crystal & symmetry & system & theory & remark & result \\
\hline
gaseous WSCl3⁺ & - & singlet, cation of: trichlorosulfidotungsten & ωB97X-D3(BJ) & - & zero-point energy 0.176 eV; min. harmonic vib. freq. 126 cm-1; maximum harmonic wavenumber ν̃_max 646 cm-1 \\
ZnInGaO4 & R3m & Ge on Zn's site, ordered model, charge +2, no free-carrier scattering, averaged over directions & r²SCAN + T-matrix and Boltzmann transport & this method missed its lab check on dopants that give free carriers; the defect's scattering is probably a little low; the real, disordered material conducts heat much less well & number density of defects degrading the 300 K lattice thermal conductivity by 10% 5.5e+19 cm⁻³ \\
HCHO adsorbed on Ir(111) precovered with 13.6 F per nm² & - & 1.03 nm² cell & r²SCAN+rVV10//rev-vdW-DF2 & the same calculation in rev-vdW-DF2 missed its lab check on clean surfaces & surface binding energy of the adsorbate, Eb (negative if bound) -2.06 eV \\
unsupported 6-cation-layer (111) slab cleaved from ferroelectric o-Hf₀.₅Zr₀.₅O₂ (Pca21) & - & c-axis polarization, Hf and Zr occupying alternate planes, 1×2 lateral cell, adsorbed OH⁻ on the positive face and H⁺ on the negative face, each at a coverage of 2 per 91 Å² & r²SCAN+rVV10 & not checked against measurements & average metal–oxygen bond distance for O bonded to 2 cations at the positively poled surface 2.02 angstrom; average Bader charge on O atoms bonded to 2 cations at the positively polarized surface -1.28 e; average metal–oxygen bond distance for O bonded to 3 cations at the positively poled surface 2.18 angstrom; average Bader charge on O atoms bonded to 3 cations at the positively polarized surface -1.33 e; average metal–oxygen bond distance for O bonded to 4 cations at the positively poled surface 2.19 angstrom; average Bader charge on O atoms bonded to 4 cations at the positively polarized surface -1.35 e \\
pair of neutral Na and Fe atoms in vacuum & - & lowest-lying state found, classical elastic scattering, repulsive part of the interaction, vs. relative kinetic energy & scalar-relativistic LDA & not checked against measurements & momentum-transfer cross section at 100 eV 2.68 Å²; momentum-transfer cross section at 300 eV 1.50 Å²; momentum-transfer cross section at 1000 eV 0.701 Å²; momentum-transfer cross section at 3000 eV 0.324 Å² \\
hydroxylated m-HfO₂(1̄11) slab with 2.3 singly coordinated and 2.3 bridge-bonded OH groups per nm² of surface & - & I atom (in HfI3; bonded to Hf, and to Hf of the surface; accepting 2 H bonds from O; one of 2 alike) of the adsorbed product of the step O-H* + HfI4 → O-HfI3* + HI, coverage 0.76 × 10¹⁴ cm⁻² & r²SCAN on r²SCAN+rVV10 geometries & the product may have lower forms & ground-state partial charge on I from Bader analysis -0.62 e; QTAIM charge of I in the presence of the core hole, including the hole's charge 0.07 e; Bader electrons gained by the adsorbate upon core-hole creation (overestimates the charge transfer) 0.23; highest minus lowest initial-state I 3d5/2 core-level shift (CLS) among like atoms 0.17 eV \\
HfO₂:Mn (Pca2₁, 9.38% cation-site substitution, 4.69% of O sites vacant for charge balance) & - & zero stress, single Hf₂₉Mn₃O₆₁ SQS, single domain, axis 1 ∥ long axis, axis 3 ∥ P (fluorite reference) & HSE06 & not checked against measurements; the polar phase is strongly distorted; uncertain, as one strain is very soft & piezoelectric strain constant d33 2.2 pm/V; piezoelectric strain constant d31 2.7 pm/V; piezoelectric strain constant d32 -2.7 pm/V; piezoelectric strain constant d15 -9.5 pm/V; piezoelectric strain constant d24 11.7 pm/V \\
gas-phase dissociative electron attachment e⁻ + P(vinyl)3 → P(vinyl)2 + C2H3⁻ & - & - & ωB97M-V//ωB97X-D3(BJ) & not checked against measurements & thermochemical onset at 0 K 2.44 eV \\
initially bare Al(111), after adsorbing 7.3 S per nm² & - & 0.83 nm² cell & RPBE//r²SCAN+rVV10 & a rebuilt layer, which a real surface needn't reach; r2SCAN+rVV10 missed its lab check on level shifts & Φ 4.75 eV; work function change relative to the unmodified surface 0.73 eV \\
the gas-phase reaction Si(CH3)3(OCH3) + cyclo[OSiH2OSiH2OSiH2OSiH2] → Si(CH3)3(OSiH2OSiH2OSiH2OSiH2OCH3) & - & second reactant: a molecular model of a siloxane ring of four Si; surface modeled: silica & ωB97X-D3(BJ) & - & Hirshfeld charge on the less positive Si at the reaction site in the product 0.45 e; Hirshfeld charge on the more positive Si at the reaction site in the product 0.47 e \\
monoclinic (P21/c) Hf0.5Zr0.5O2 with Ce on 6.25% of the cation sites & - & clamped to the polar phase's (001) plane at +1% biaxial strain, in its own lowest orientation, one quasi-random Hf15Zr15Ce2O64 cell & r2SCAN & not checked against measurements & total energy relative to the ferroelectric orthorhombic (Pca2_1) film -36.2 meV per formula unit \\
cleavage of the Si–N bond of the silicon nitride cluster model Si(NH₂)(OH)₂-NHSiH₃ by HF in aqueous solution & - & extra explicit waters: 3, etchant: 1 M, mechanism: associative & r²SCAN-D4/SMD//B3LYP-D4 & this method missed its lab check & Gibbs energy ΔG of the post-reactive complex relative to the reactants at infinite separation (25 °C) -81.5 kJ/mol \\